Within r2SCAN+rVV10, a shorted capacitor of tetragonal (P4mm) PbTiO3 (001) between RuO2-ended SrRuO3(001) electrodes (21 cation planes thick, ending in PbO, cubic perovskite SrRuO3 strained to fit the film, abrupt single-domain model, planes counted from the interface that the polarization points away from) (remark: not checked against measurements) is found to have an out-of-plane polar cation-anion offset in cation plane 13 of 0.36 Å, an out-of-plane polar cation-anion offset in cation plane 14 of 0.28 Å, an out-of-plane polar cation-anion offset in cation plane 15 of 0.36 Å, an out-of-plane polar cation-anion offset in cation plane 16 of 0.28 Å, an out-of-plane polar cation-anion offset in cation plane 17 of 0.36 Å and an out-of-plane polar cation-anion offset in cation plane 18 of 0.28 Å. Within r2SCAN+rVV10, a metal–ferroelectric–metal stack (P4mm PbTiO₃ (001) film, IrAl (001) electrodes with Ir termination, short-circuited) (16 cation planes thick, ending in TiO2 below and PbO above, CsCl-type IrAl strained to fit the film, abrupt single-domain model, polarized away from the top interface, planes counted from the interface that the polarization points away from) (remark: not checked against measurements; the electrode is strained by up to 8.3%) is found to have an out-of-plane polar cation-anion offset in cation plane 13 of 0.38 Å, an out-of-plane polar cation-anion offset in cation plane 14 of 0.29 Å, an out-of-plane polar cation-anion offset in cation plane 15 of 0.32 Å and an out-of-plane polar cation-anion offset in cation plane 16 of 0.31 Å. an MFM capacitor at 0 V (ferroelectric: tetragonal P4mm BaTiO₃ (001), both electrodes: Rh (001)) (17 cation planes thick, ending in BaO, fcc Rh strained to fit the film, abrupt single-domain model, planes counted from the interface that the polarization points away from) was studied in r2SCAN+rVV10 (remark: not checked against measurements), where its out-of-plane polar cation-anion offset in cation plane 13 equals 0.15 Å, its out-of-plane polar cation-anion offset in cation plane 14 equals 0.15 Å, its out-of-plane polar cation-anion offset in cation plane 15 equals 0.15 Å, its out-of-plane polar cation-anion offset in cation plane 16 equals 0.15 Å and its out-of-plane polar cation-anion offset in cation plane 17 equals 0.16 Å. Within r2SCAN+rVV10, a shorted capacitor of tetragonal (P4mm) PbZr0.5Ti0.5O3 (001) between VO2-ended SrVO3(001) electrodes (17 cation planes thick, ending in PbO, ordered alloy, cubic perovskite SrVO3 strained to fit the film, abrupt single-domain model, planes counted from the interface that the polarization points away from) (remark: not checked against measurements) is found to have an out-of-plane polar cation-anion offset in cation plane 13 of 0.42 Å, an out-of-plane polar cation-anion offset in cation plane 14 of 0.32 Å, an out-of-plane polar cation-anion offset in cation plane 15 of 0.42 Å, an out-of-plane polar cation-anion offset in cation plane 16 of 0.31 Å and an out-of-plane polar cation-anion offset in cation plane 17 of 0.40 Å. an MFM capacitor at 0 V (ferroelectric: tetragonal P4mm PbTiO₃ (001), both electrodes: Pt (001)) (17 cation planes thick, ending in PbO, fcc Pt strained to fit the film, single domain, with Ba in place of all the outermost cations at its top interface, polarized toward the top interface, planes counted from the interface that the polarization points away from) was studied in r2SCAN+rVV10 (remark: not checked against measurements), where its out-of-plane polar cation-anion offset in cation plane 13 equals 0.34 Å, its out-of-plane polar cation-anion offset in cation plane 14 equals 0.26 Å, its out-of-plane polar cation-anion offset in cation plane 15 equals 0.35 Å, its out-of-plane polar cation-anion offset in cation plane 16 equals 0.24 Å and its out-of-plane polar cation-anion offset in cation plane 17 equals 0.50 Å. Within r2SCAN+rVV10, a shorted capacitor of tetragonal (P4mm) PbTiO3 (001) between Ag(001) electrodes (17 cation planes thick, ending in TiO2, fcc Ag strained to fit the film, abrupt single-domain model, planes counted from the interface that the polarization points away from) (remark: not checked against measurements; the electrode is strained by up to 5.0%) is found to have an out-of-plane polar cation-anion offset in cation plane 13 of 0.20 Å, an out-of-plane polar cation-anion offset in cation plane 14 of 0.25 Å, an out-of-plane polar cation-anion offset in cation plane 15 of 0.12 Å, an out-of-plane polar cation-anion offset in cation plane 16 of 0.22 Å and an out-of-plane polar cation-anion offset in cation plane 17 of -0.02 Å. a short-circuited metal-ferroelectric-metal capacitor of P4mm BaTiO₃(001) with SrO-terminated SrRuO₃(001) as the metal (17 cation planes thick, ending in TiO2, cubic perovskite SrRuO3 strained to fit the film, abrupt single-domain model, with Zr in place of all the outermost cations at its top interface, polarized toward the top interface, planes counted from the interface that the polarization points away from) was studied in r2SCAN+rVV10 (remark: not checked against measurements), where its out-of-plane polar cation-anion offset in cation plane 13 equals 0.12 Å, its out-of-plane polar cation-anion offset in cation plane 14 equals 0.10 Å, its out-of-plane polar cation-anion offset in cation plane 15 equals 0.11 Å, its out-of-plane polar cation-anion offset in cation plane 16 equals 0.11 Å and its out-of-plane polar cation-anion offset in cation plane 17 equals 0.20 Å. Within r2SCAN+rVV10, an MFM capacitor at 0 V (ferroelectric: tetragonal P4mm BaTiO₃ (001), both electrodes: Ir (001)) (16 cation planes thick, ending in TiO2 below and BaO above, fcc Ir strained to fit the film, abrupt single-domain model, polarized away from the top interface, planes counted from the interface that the polarization points away from) (remark: not checked against measurements) is found to have an out-of-plane polar cation-anion offset in cation plane 13 of 0.08 Å, an out-of-plane polar cation-anion offset in cation plane 14 of 0.09 Å, an out-of-plane polar cation-anion offset in cation plane 15 of 0.05 Å and an out-of-plane polar cation-anion offset in cation plane 16 of 0.12 Å. a metal–ferroelectric–metal stack (P4mm BaTiO₃ (001) film, RuAl (001) electrodes with Ru termination, short-circuited) (16 cation planes thick, ending in TiO2 below and BaO above, CsCl-type RuAl strained to fit the film, abrupt single-domain model, polarized toward the top interface, planes counted from the interface that the polarization points away from) was studied in r2SCAN+rVV10 (remark: not checked against measurements; the electrode is strained by up to 5.9%), where its out-of-plane polar cation-anion offset in cation plane 13 equals 0.09 Å, its out-of-plane polar cation-anion offset in cation plane 14 equals 0.06 Å, its out-of-plane polar cation-anion offset in cation plane 15 equals 0.10 Å and its out-of-plane polar cation-anion offset in cation plane 16 equals -0.06 Å. an MFM capacitor at 0 V (ferroelectric: tetragonal P4mm PbTiO₃ (001), both electrodes: Rh (001)) (17 cation planes thick, ending in PbO, fcc Rh strained to fit the film, abrupt single-domain model, planes counted from the interface that the polarization points away from) was studied in r2SCAN+rVV10 (remark: not checked against measurements), where its out-of-plane polar cation-anion offset in cation plane 13 equals 0.47 Å, its out-of-plane polar cation-anion offset in cation plane 14 equals 0.34 Å, its out-of-plane polar cation-anion offset in cation plane 15 equals 0.47 Å, its out-of-plane polar cation-anion offset in cation plane 16 equals 0.34 Å and its out-of-plane polar cation-anion offset in cation plane 17 equals 0.47 Å. Within r2SCAN+rVV10, an MFM capacitor at 0 V (ferroelectric: tetragonal P4mm PbTiO₃ (001), both electrodes: V (001)) (17 cation planes thick, ending in TiO2, bcc V strained to fit the film, abrupt single-domain model, planes counted from the interface that the polarization points away from) (remark: not checked against measurements; the electrode is strained by up to 7.9%) is found to have an out-of-plane polar cation-anion offset in cation plane 13 of 0.29 Å, an out-of-plane polar cation-anion offset in cation plane 14 of 0.36 Å, an out-of-plane polar cation-anion offset in cation plane 15 of 0.24 Å, an out-of-plane polar cation-anion offset in cation plane 16 of 0.30 Å and an out-of-plane polar cation-anion offset in cation plane 17 of 0.10 Å. Within r2SCAN+rVV10, a shorted capacitor of tetragonal (P4mm) PbTiO3 (001) between Al(001) electrodes (17 cation planes thick, ending in PbO, fcc Al strained to fit the film, abrupt single-domain model, planes counted from the interface that the polarization points away from) (remark: not checked against measurements) is found to have an out-of-plane polar cation-anion offset in cation plane 13 of 0.45 Å, an out-of-plane polar cation-anion offset in cation plane 14 of 0.33 Å, an out-of-plane polar cation-anion offset in cation plane 15 of 0.45 Å, an out-of-plane polar cation-anion offset in cation plane 16 of 0.33 Å and an out-of-plane polar cation-anion offset in cation plane 17 of 0.48 Å.